{"formula": "GeAsSe", "sg": "Pnna", "case": "sheet, 2 layers", "xc": "r2SCAN+D3(BJ)", "energy of cleavage [J/m2]": 0.31}
{"formula": "Cd2AsI", "sg": "P3m1", "case": "sheet, 2 layers", "xc": "PBE+D3(BJ)", "energy of cleavage [J/m2]": 0.30}
{"formula": "ordered Hf0.6Zr0.4N", "sg": "C2/m, #12", "case": "neutral Zr monovacancy (V_Zr), 30-atom cell, from the pure elements", "xc": "revPBE", "remark": "doubtful: it includes the strain energy of another functional's geometry", "defect formation energy [eV]": 2.31}
{"formula": "GaAlNAs", "sg": "Pm", "case": "S substituting for As (next to 3 Al and 1 Ga), 25% S", "xc": "GGA-PBEsol", "unit cell dimension a [Å]": 5.711, "unit cell dimension b [Å]": 3.567, "c [Å]": 6.234, "⟨dNN⟩ (dopant site, 4-fold coordination) [Å]": 2.420, "volumetric strain based on volume per atom [%]": -0.510}